First-principles data

compound & system & method & remark & result \\
\hline
Si(100)-(2×1), with one Cl on each dimer atom & surface Si atom (bonded to Cl and 3 Si; 3.2 Å below the adsorbate-free surface's top heavy atom) beside intact adsorbed RuO4, coverage 0.85 per nm² & r2SCAN ΔSCF on r2SCAN+rVV10 geometries & its lab check passed, but had no case like this; at best metastable, as a reacted form is lower; a bond of the surface opens & Si 2p3/2 XPS peak position on a binding-energy scale zeroed at the adsorbate-free surface's vacuum level and calibrated with one measured line 105.75 eV; E_B(Si 2p3/2) − E_B(substrate Si 2p3/2) 0.82 eV; initial-state contribution to the Si 2p3/2 core-level shift relative to the substrate peak 0.67 eV; final-state term of ΔE_B(Si 2p3/2) relative to the substrate peak 0.15 eV \\
amorphous SiO2 after drying, with 1.4 free OH/nm² and exposed, strained Si centers & surface Si atom (bonded to 4 O, and to Cl of the adsorbate; 1.5 Å below the adsorbate-free surface's top heavy atom) beside intact adsorbed AlMe2Cl, adsorbate coverage of 0.69 per nm² & PBEsol ΔSCF on r2SCAN+rVV10 geometries & its lab check passed, but had no case like this; one small patch, and a learned potential made the glass; the surface is metastable, as it has a lower form; at best metastable, as a reacted form is lower & Si 2p3/2 XPS peak position on a binding-energy scale zeroed at the adsorbate-free surface's vacuum level and calibrated with one measured line 109.54 eV; E_B(Si 2p3/2) − E_B(substrate Si 2p3/2) 0.97 eV \\